Q: What does optB88-vdW give for 21R-SiC [R3m]?
A: The calculated largest gap near EF is 2.008 eV and the calculated gap between the highest occupied and lowest unoccupied levels is 2.008 eV.
Experimentally, it has a band gap of 2.86 eV (21R, exciton energy gap, at 4.2 or 6 K).

Task: estimate the HSE result for TiAuAl [F-43m].
Answer: calculated largest gap near EF 1.079 eV and calculated gap between the highest occupied and lowest unoccupied levels 1.079 eV

Task: estimate the HSE result for Rb2PbZnF6 (rubidium lead zinc fluoride) [Fm-3m, cubic].
Answer: calculated largest gap near EF 5.473 eV and calculated gap between the highest occupied and lowest unoccupied levels 5.473 eV

Q: What does HSE give for Au_Sb[0] in Cs4Au2AsSb [Amm2, orthorhombic] (32-atom simulation cell)?
A: The calculated largest gap near EF is 0.910 eV and the calculated gap between the highest occupied and lowest unoccupied levels is 0.910 eV.